CdAg5 (F-43m)
functional: r²SCAN-L
DOS near E_F (about ±0.2 eV): 0.346 states/eV per atom

Hf2RuCu (Fm-3m), -1.6% uniaxial strain along [110]
functional: r²SCAN+SOC
DOS near E_F (about ±0.2 eV): 0.646 states/eV per atom
mean carrier speed at the Fermi energy: 3.669 10⁵ m/s
strain-induced change in total energy: 1.981 meV per atom
axial stress under uniaxial loading (tensile positive): -2.408 GPa

Hf4PtAg (P4/mmm)
functional: DFT (LDA)
DOS near E_F (about ±0.2 eV): 0.491 states/eV per atom

CaNi3B (P4mm), on the lattice of CaPt3B
functional: DFT-HSE06
remark: doubtful: a control may not isolate what it is meant to, or may not be quite as described
DOS near E_F (about ±0.2 eV): 0.376 states/eV per atom